First-principles data

compound, symmetry, system, functional, remark, result, experiment
C, -, "sheet, under +2% of biaxial strain in its plane", GGA-PBEsol, doubtful, work function φ 4.46 eV, -
gallium aluminum nitride (GaAl2N3), P6_3mc, "Ge substituting for Al (site 2 of 2), 1 in 16", PBEsol+D3, doubtful: it includes the strain energy of another functional's geometry, energy of substitution 4.58 eV, -
ordered Ta0.25Nb0.75S2, Cmmm, -, PET-MAD-S 1.6 (machine-learned potential), -, formation energy -1.07 eV/atom, -
yttrium tantalum selenide (YTaSe6), Pm, -, DFT-LDA, -, DOS near EF (about ±0.2 eV) 0.243 states/eV per atom, -
SiSn, R3m, "Sb substituting for Sn (next to 4 Sn), 1 in 16", DFT-LDA, doubtful: it includes the strain energy of another functional's geometry, energy of substitution 0.24 eV, -
titanium cobalt aluminum nitride (Ti4CoAlN2), P-6m2, -, GGA-PBEsol, -, formation energy -1.17 eV/atom, -
β-GaS, P6_3/mmc, "nanosheet, 1 layer", HSE06@PBE, -, "calculated direct gap Eg,dir 3.707 eV", "bulk GaS (P63/mmc): smallest direct gap 2.83 eV (single crystal, 298 K, peak position, possibly excitonic, reflection peak)"
BiSb3Te4Se2, -, nanosheet, HSE06 hybrid DFT, -, ionisation energy 5.46 eV, -
LuOCl, P4/nmm, -, HSE06@PBE, -, calculated electronic band gap 6.18 eV, -
Hf2CoCuGe2, R3m, -, PET-OMat-S (machine-learned potential), -, average volume per atom 17.0 Å³/atom, -
double perovskite MgLa2TiO6, -, "(010) surface plane, 11.1 Å film", GGA-PBEsol, -, γ_surf 1.17 J/m^2, -
hunchunite (Au2Pb), -, "Sb substituting for Pb, 1 in 8", PET-MAD-S 1.6 (machine-learned potential), -, energy of substitution 0.52 eV, -
O'3-NaNiO2, -, "(100) surface plane, 7.5 Å film", vdW-DF-cx, -, total magnetic moment per atom 0.24 μB/atom, -
ordered AlSb0.25P0.75, P-43m, -, r2SCAN meta-GGA, -, average volume per atom 22.5 Å³/atom, -
Ge3BrI5, P3m1, "In substituting for Ge (site 2 of 3), 16.7% In", rVV10, doubtful, total spin moment ms of the cell 0.278 Bohr magnetons; largest on-site spin moment 0.076 Bohr magnetons, -
SnO2, -, "(100) film, about 11 Å thick", HSE06 hybrid DFT, -, "calculated direct gap Eg,dir 2.475 eV", -
MgAgAs-type YAuPb, -, "neutral Au-on-Y antisite defect, 24-atom cell", GGA-PBEsol, -, DOS near EF (about ±0.4 eV) 0.296 states/eV per atom, -
TaMoSe4, P-6m2, "neutral Ta interstitial, 24-atom cell, from the pure elements", r²SCAN+D3(BJ), -, formation energy 1.54 eV, -
ordered Hf0.25Zr0.75, P-6m2, -, GGA-PBEsol, -, average volume per atom 22.3 Å³/atom, -
ordered Hf1.5Ti1.5N2O3, Amm2, "P substituting for O (next to 1 Hf and 2 Ti), 1 in 18", r2SCAN meta-GGA, doubtful, energy of substitution 6.54 eV, -
scandium indium aluminum nitride (ScInAlN3), P3m1, "(11-20) surface plane, 7.8 Å film", GGA-PBEsol, -, calculated electronic band gap 0.22 eV, -
InGaAl2O6, R3, "neutral In-on-Ga antisite, 40-atom cell, from the pure elements", GGA-PBEsol, -, formation energy 0.98 eV, -
InSbSTe2, R3m, "sheet, 1 layer", PBE+D3, doubtful, conduction band minimum below the vacuum level 4.83 eV, -
ordered In1.5Al0.5O3, R3, "neutral Al interstitial, 40-atom cell", GGA-PBEsol, -, max. displacement of host atoms 1.796 Å, -